Calculated properties

## MgLaSiB3 in I4/mmm
r²SCAN results
resistivity ρ at 300 K: 13.5 μΩ cm